According to RPBE on rescaled r2SCAN geometries, a freestanding 2.97-nm-thick (110)-oriented thin film of purple plague (Fm-3m) (14 atomic layers) (remark: not checked against measurements) has an energy per atom relative to the bulk crystal at 0 K of 0.080 eV atom⁻¹ and a (E − E<sub>bulk</sub>)/A at 0 K (A the nominal surface area) of 1.03 J m⁻². At the PBEsol on rescaled r2SCAN geometries level, a free-standing 0.92 nm thick (100) film of Mo3Si (Pm-3n) (7 atomic layers, both faces Mo/Si-terminated) (remark: not checked against measurements) shows a per-atom excess energy E<sub>exc</sub> vs. bulk (0 K, extra atoms vs. diamond Si) of 0.502 eV atom⁻¹ and an excess energy per unit nominal surface area at 0 K with diamond-structure silicon as the reference for surplus atoms of 2.56 J m⁻². At the PBEsol on rescaled r2SCAN geometries level, a free-standing 0.87 nm diameter [010] nanowire of PdSi (Pnma) (14 atoms per repeat, as Pd7Si7) (remark: not checked against measurements) shows an energy per atom relative to the bulk crystal at 0 K of 0.800 eV atom⁻¹ and a (E − E<sub>bulk</sub>)/A at 0 K (A the nominal surface area) of 1.92 J m⁻². At the PBEsol on rescaled r2SCAN geometries level, a freestanding [100]-oriented nanowire, 0.44 nm in diameter, of hafnium nitride (Fm-3m) (6 atoms per repeat, as Hf3N3) (remark: not checked against measurements; run without spin, though it may be magnetic) shows an energy per atom relative to the bulk crystal at 0 K of 1.714 eV atom⁻¹ and a (E − E<sub>bulk</sub>)/A at 0 K (A the nominal surface area) of 2.67 J m⁻². According to PBEsol on rescaled r2SCAN geometries, a freestanding 0.47-nm-thick (110)-oriented thin film of tantalum nitride (Fm-3m) (3 atomic layers) (remark: not checked against measurements) has an energy per atom relative to the bulk crystal at 0 K of 0.661 eV atom⁻¹ and a (E − E<sub>bulk</sub>)/A at 0 K (A the nominal surface area) of 2.35 J m⁻². At the DFT-r2SCAN level, a freestanding 0.7-nm-thick (112)-oriented thin film of Al<sub>3</sub>Hf (I4/mmm) (D022 structure, 3 atomic layers) (remark: not checked against measurements) shows an energy per atom relative to the bulk crystal at 0 K of 0.506 eV atom⁻¹ and a (E − E<sub>bulk</sub>)/A at 0 K (A the nominal surface area) of 1.68 J m⁻². According to PBEsol on rescaled r2SCAN geometries, a freestanding [2-1-10]-oriented nanowire, 0.74 nm in diameter, of Cu<sub>2</sub>Al<sub>3</sub> (P-3m1) (12 atoms per repeat, as Al7Cu5) (remark: not checked against measurements; partly reconstructed from the ideal cut) has a formation energy per atom relative to the bulk compound at 0 K (chemical potential of excess atoms taken from copper metal) of 0.762 eV atom⁻¹ and a 0 K surface excess energy per nominal area with a metallic Cu reservoir for off-stoichiometric atoms of 1.55 J m⁻². At the PBEsol on rescaled r2SCAN geometries level, a free-standing 1.19 nm diameter [0001] nanowire of Ni2Al3 (P-3m1) (40 atoms per repeat, as Al24Ni16) (remark: not checked against measurements) shows an energy per atom relative to the bulk crystal at 0 K of 0.573 eV atom⁻¹ and a (E − E<sub>bulk</sub>)/A at 0 K (A the nominal surface area) of 2.02 J m⁻². According to PBEsol on rescaled r2SCAN geometries, a free-standing 0.63 nm diameter [100] nanowire of Cu3Al (Pmmn) (with the a axis shorter than b, 11 atoms per repeat, as Al3Cu8) (remark: not checked against measurements) has a formation energy per atom relative to the bulk compound at 0 K (chemical potential of excess atoms taken from aluminum metal) of 0.929 eV atom⁻¹ and a 0 K surface excess energy per nominal area with a metallic Al reservoir for off-stoichiometric atoms of 1.97 J m⁻².